| crystal | space group | system | theory | remark | result |
|---|---|---|---|---|---|
| Gd₃GaO | Pm-3m | - | PBEsol | not the ground state | min. optical phonon freq. at Γ (imag. as negative) 96.42 cm^-1 |
| FePd7 | Fm-3m | - | r2SCAN+rVV10 | - | net magnetic moment μ 0.75 Bohr magnetons per atom |
| CsLiSnBr₄Cl₂ | C2 | -3% biaxial strain in the (001) plane | SG4 | - | volume per atom 34.5 Å³ per atom |
| Hf₆PtAl₂ | P-62m | at 8 GPa | rVV10 | - | volume per atom 19.3 Å³ per atom |
| Ti₄AsSiN₂ | P-6m2 | on the lattice of Ti4AuSiN2 | r2SCAN+SOC | - | D(E) averaged from about 0.2 eV below to about 0.2 eV above EF 0.531 states/eV per atom |
| PoAlGaSe₄ | I-4 | - | r2SCAN | - | volume per atom 27.7 Å³ per atom |
| TaNb₃CN | Imm2 | - | r2SCAN+SOC | - | D(E) averaged from about 0.2 eV below to about 0.2 eV above EF 0.727 states/eV per atom |
| CaLa₂SiO₆ | R-3 | - | r2SCAN | - | me* 3.14 m_e |
| LaRhSi | P4/nmm | on the lattice of CaRhSi | r2SCAN | - | D(E) averaged from about 0.2 eV below to about 0.2 eV above EF 0.674 states/eV per atom |
| Hg4ZnS5 | I-4m2 | on the lattice of Cd4ZnS5 | r2SCAN | - | calculated minimum direct band gap 0.202 eV |
| SrPdAuSi2 | I-4m2 | -2.4% uniaxial strain along [110] | MACE-MPA-0 (machine-learned potential) | - | min. optical phonon freq. at Γ (imag. as negative) 57.32 cm^-1 |
| AgSn2 | I4/mcm | - | WC | - | D(E) averaged from about 0.2 eV below to about 0.2 eV above EF 0.389 states/eV per atom |
| NiAg4Sn | C2/m | - | r2SCAN | - | calculated electronic band gap 0.00 eV |
| BaCaAs2 | P-6m2 | -2% uniaxial strain along [1-100] | HSEsol+SOC | - | calculated minimum direct band gap 0.972 eV; total energy per atom referenced to zero strain 2.328 meV/atom; tension-positive uniaxial stress -1.206 GPa |
| ZnMoN2 | P63/mmc | +0.5% biaxial strain in the (0001) plane | r2SCAN | - | (0001) out-of-plane strain -0.250 % |
| Cs₃AuCl₂ | I4/mmm | - | r2SCAN | without LO-TO splitting | highest-frequency Γ mode without LO–TO splitting 115 cm^-1 |